Simulation summary

HfTi4C2N3 (space group R3m), S substituting for C (next to 6 Ti), 1 in 8 / r2SCAN+SOC (remark: doubtful: it includes the strain energy of another functional's geometry) / substitution energy: 0.4 eV
AgW6 (space group C2/m) / DFT-r2SCAN / shortest distance between two atoms: 2.694 Å
Fe2BiSbO8 (space group Immm) / DFT-HSE06 (remark: not the ground state; doubtful) / calculated band gap: 1.6 eV
Ba9BiAs2O3 (space group P-3m1) / MACE-MPA-0 (machine-learned potential) / highest zone-centre vibration of the computed cell: 209.2 cm⁻¹
CaP2N4 (space group Cc), neutral V_Ca, 28-atom cell, from the pure elements / DFT-r2SCAN / formation energy: 7.9 eV
AlAg4Au5(110) surface (space group P4/mmm), 8.3 Å film / DFT-PBEsol / work function: 4.7 eV
ZnW2Ti3(110) surface (space group P4/mmm), 6.7 Å film / DFT-PBEsol / density of states within about 0.2 eV of the Fermi level: 1.283 states/eV per atom
ScRb2SbTe4 (space group P2/m) / DFT-r2SCAN / bulk modulus: 30 GPa
BaVF6 (space group R-3), (11-20) surface, 3.7 Å film / WC / ionization energy: 5.2 eV
Ag3In2GaSe6 (space group C2/m) / PET-OMAD-S (machine-learned potential) / volume: 21 Å³/atom
KTl2Br3 (space group Immm), (010) surface, 16.4 Å film / mBEEF (remark: doubtful: it includes the strain energy of another functional's geometry) / surface energy: 0.1 J/m2
Ni3Co2Si10 (space group I4/mmm) / rVV10 / density of states within about 0.4 eV of the Fermi level: 0.184 states/eV per atom
Na2LiIrCl6 (space group R3), neutral Li vacancy, 40-atom cell, from the pure elements / PET-OMat-S (machine-learned potential) / formation energy: 3.0 eV
Hg2Al10NbTaTi2 (space group P4mm), middle pair / mBEEF (remark: doubtful: it includes the strain energy of another functional's geometry) / interaction energy of the pair (negative for attraction): -0.635 eV
Au2SrSiSe4(100) surface (space group I222), 13.1 Å film / PBEsol+D3 / electron affinity: 3.7 eV
Sr2Ti2As2OF2 (space group I4/mmm), Mn substituting for Ti, 12.5% Mn / DFT-r2SCAN / density of states within about 0.4 eV of the Fermi level: 0.243 states/eV per atom / spin polarisation near the Fermi level: -23.75 % / net spin moment of the cell: 1.895 μB / largest spin moment on one atom: 3.817 μB
Cu3TlSe2, (100) film, about 14 Å thick, with Te for the outermost Se / optPBE-vdW / density of states within about 0.2 eV of the Fermi level: 0.223 states/eV per atom
RhLaBa2 (space group P4/nmm) / DFT-PBEsol (remark: without LO-TO splitting) / highest zone-center phonon frequency: 111 cm-1
EuCl2 (space group Pnma), neutral V_Cl (12-fold site), 24-atom cell, Eu-rich / DFT-HSE06 (remark: doubtful: it includes the strain energy of another functional's geometry) / formation energy: 0.1 eV
RuTlF6 (space group R-3m), (11-20) surface, 7.7 Å film / DFT-HSE06 / largest spin moment on one atom: 1.869 μB
TmSeO3Cl (space group Pnma) / DFT-PBEsol / volume: 18 Å³/atom
PdSrSi3 (space group I4mm) / PET-OMAD-S (machine-learned potential) / formation energy: -0.6 eV/atom
BaSrY2O5 (space group Cm) / DFT-PBEsol / mean electron effective mass: 0.72 m_e
NbInO4 (space group C2/m) / DFT-r2SCAN / formation energy: -2.5 eV/atom